Computed values

formula, symmetry, method, result
SrCaGe, Pnma, "the study of doping limits (r2SCAN+rVV10, against HSE06's band edges)", p-type pinning level E_pin − E_VBM -0.57 eV; n-type pinning energy below the CBM -0.66 eV
Sn2GeO6, P21/c, "the study of doping limits (r2SCAN, against HSE06's band edges)", p-type pinning level E_pin − E_VBM 1.05 eV; n-type pinning energy below the CBM -1.90 eV
Ba2ZrTiO6, Fm-3m, "the study of doping limits (r2SCAN, against HSE06's band edges)", p-type pinning level E_pin − E_VBM 0.93 eV; n-type pinning energy below the CBM -0.65 eV
BaBi2O6, P-31m, "the study of doping limits (r2SCAN, against HSE06's band edges)", p-type pinning level E_pin − E_VBM 1.31 eV; n-type pinning energy below the CBM -1.14 eV
tetragonal SrTiO3, I4/mcm, "the study of doping limits (r2SCAN, against HSE06's band edges)", p-type pinning level E_pin − E_VBM 1.07 eV; n-type pinning energy below the CBM -1.17 eV
SrBiSbO6, P312, "the study of doping limits (r2SCAN, against HSE06's band edges)", p-type pinning level E_pin − E_VBM 1.68 eV; n-type pinning energy below the CBM -0.83 eV
TeSe2, C2, "the study of doping limits (r2SCAN+rVV10, against HSE06's band edges)", p-type pinning level E_pin − E_VBM -0.32 eV
Ag4Hg4V3O12(AsO4), C2, "the study of doping limits (r2SCAN, against HSE06's band edges)", p-type pinning level E_pin − E_VBM 0.93 eV; n-type pinning energy below the CBM 1.15 eV; lower of the n-type and p-type doping limits 0.93 eV
KNaLi4Sb2, R-3m, "the study of doping limits (r2SCAN+rVV10, against HSE06's band edges)", p-type pinning level E_pin − E_VBM -0.65 eV; n-type pinning energy below the CBM 0.77 eV
Er6PtBr10, P-1, "the study of doping limits (r2SCAN+rVV10, against HSE06's band edges)", p-type pinning level E_pin − E_VBM -0.71 eV
Ba2PI, R-3m, "the study of doping limits (r2SCAN, against HSE06's band edges)", "p-type pinning level E_pin − E_VBM 0.45 eV; n-type pinning energy below the CBM -0.86 eV; higher of the two doping limits, each measured into the gap from its band edge 0.45 eV"
La2Pt2O7, Fd-3m, "the study of doping limits (r2SCAN, against HSE06's band edges)", p-type pinning level E_pin − E_VBM -0.60 eV
La2GaIrO6, P2_1/c, "the study of doping limits (r2SCAN, against HSE06's band edges)", p-type pinning level E_pin − E_VBM -1.44 eV; n-type pinning energy below the CBM 2.07 eV
Rb2PtSnSe4, I4/mcm, "the study of doping limits (r2SCAN+rVV10, against HSE06's band edges)", "p-type pinning level E_pin − E_VBM -0.73 eV; n-type pinning energy below the CBM 0.90 eV; higher of the two doping limits, each measured into the gap from its band edge 0.90 eV"
Tb(SH)3, P6_3/m, "the study of doping limits (r2SCAN, against HSE06's band edges)", p-type pinning level E_pin − E_VBM 0.25 eV
Sr7PbO8, Fm-3m, "the study of doping limits (r2SCAN, against HSE06's band edges)", p-type pinning level E_pin − E_VBM 1.00 eV; n-type pinning energy below the CBM 1.76 eV
potassium trithiostannate (K2SnS3), Pnma, "the study of doping limits (r2SCAN, against HSE06's band edges)", "p-type pinning level E_pin − E_VBM 0.07 eV; n-type pinning energy below the CBM -0.27 eV; higher of the two doping limits, each measured into the gap from its band edge 0.07 eV"
K2TeSe2, Cmc2_1, "the study of doping limits (r2SCAN+rVV10, against HSE06's band edges)", p-type pinning level E_pin − E_VBM -0.56 eV; n-type pinning energy below the CBM 0.09 eV; lower of the n-type and p-type doping limits -0.56 eV
CsCuP2S6, I4/mcm, "the study of doping limits (r2SCAN, against HSE06's band edges)", p-type pinning level E_pin − E_VBM 0.22 eV; n-type pinning energy below the CBM 1.45 eV
GeSi3C4, P-43m, "the study of doping limits (r2SCAN+rVV10, against HSE06's band edges)", "p-type pinning level E_pin − E_VBM -0.45 eV; n-type pinning energy below the CBM -1.75 eV; higher of the two doping limits, each measured into the gap from its band edge -0.45 eV"
TiSnO4, Pbcn, "the study of doping limits (r2SCAN, against HSE06's band edges)", p-type pinning level E_pin − E_VBM 1.50 eV; n-type pinning energy below the CBM -0.06 eV
Hg2CdZnTe4, I-42m, "the study of doping limits (r2SCAN+rVV10, against HSE06's band edges)", p-type pinning level E_pin − E_VBM -0.34 eV; n-type pinning energy below the CBM -0.14 eV
alpha-Na2S2, P-62m, "the study of doping limits (r2SCAN+rVV10, against HSE06's band edges)", p-type pinning level E_pin − E_VBM -0.60 eV; n-type pinning energy below the CBM 0.18 eV
wurtzite-derived Zn3MoN4, -, "the study of doping limits (r2SCAN, against HSE06's band edges)", "p-type pinning level E_pin − E_VBM 0.99 eV; n-type pinning energy below the CBM 0.05 eV; higher of the two doping limits, each measured into the gap from its band edge 0.99 eV"
Nd3InSe6, P2_12_12, "the study of doping limits (r2SCAN, against HSE06's band edges)", p-type pinning level E_pin − E_VBM 0.01 eV; n-type pinning energy below the CBM -0.26 eV
GeSi2, Cmcm, "the study of doping limits (r2SCAN, against HSE06's band edges)", p-type pinning level E_pin − E_VBM -1.56 eV; n-type pinning energy below the CBM -0.91 eV
Lu7BiO12, C2/c, "the study of doping limits (r2SCAN, against HSE06's band edges)", p-type pinning level E_pin − E_VBM 0.21 eV; n-type pinning energy below the CBM 1.84 eV
Zn4TeS3, R3m, "the study of doping limits (r2SCAN, against HSE06's band edges)", p-type pinning level E_pin − E_VBM -1.06 eV; n-type pinning energy below the CBM 0.11 eV
Ba3Zr2TiO9, P-3m1, "the study of doping limits (r2SCAN, against HSE06's band edges)", p-type pinning level E_pin − E_VBM 0.97 eV; n-type pinning energy below the CBM -0.69 eV
HfMo3O8, P3m1, "the study of doping limits (r2SCAN, against HSE06's band edges)", p-type pinning level E_pin − E_VBM 0.14 eV; n-type pinning energy below the CBM -0.85 eV
LuGaZrSn4O13, C2/m, "the study of doping limits (r2SCAN, against HSE06's band edges)", p-type pinning level E_pin − E_VBM 2.58 eV; n-type pinning energy below the CBM -0.38 eV
In7Ga5O18, P-62m, "the study of doping limits (r2SCAN, against HSE06's band edges)", p-type pinning level E_pin − E_VBM 1.33 eV; n-type pinning energy below the CBM -1.69 eV